Calculations on Mn3Al4 (Immm) with MACE-MPA-0 (machine-learned potential) yield a ΔEf of -0.15 eV/atom.